PdTiTeO6 (P-31c, trigonal) | r2SCAN | sizes of spin moments (with spin-orbit coupling, Pd) 1.34 μB
InTiVI6 (C2, monoclinic) | r2SCAN+U+rVV10 | sizes of spin moments (with spin-orbit coupling, Ti) 1.02 μB | sizes of spin moments (with spin-orbit coupling, V) 2.68 μB | net spin moment (with spin-orbit coupling) 4.01 μB per formula unit
Cs2Hg2UBr6 (C2/m) | r2SCAN+rVV10 | sizes of spin moments (with spin-orbit coupling, U) 1.83 μB | net spin moment (with spin-orbit coupling) 1.90 μB per formula unit
Mn2HfF8 (C2/m, monoclinic) | r2SCAN+U | sizes of spin moments (with spin-orbit coupling, Mn) 4.25 μB
TlAg2MoBr8 (P-1) | r2SCAN+U+rVV10 | sizes of spin moments (with spin-orbit coupling, Mo) 2.29 μB
Zr6CrSb2 (P-62m, hexagonal) | r2SCAN | sizes of spin moments (with spin-orbit coupling, Cr) 2.63 μB
LiNpCu2P2 (P-3m1, trigonal) | r2SCAN | sizes of spin moments (with spin-orbit coupling, Np) 3.46 μB | net spin moment (with spin-orbit coupling) 3.84 μB per formula unit
BaCuFeCmO5 (P4mm, tetragonal) | r2SCAN+U | sizes of spin moments (with spin-orbit coupling, Cu) 0.59 μB | sizes of spin moments (with spin-orbit coupling, Fe) 3.69 μB | sizes of spin moments (with spin-orbit coupling, Cm) 6.29 μB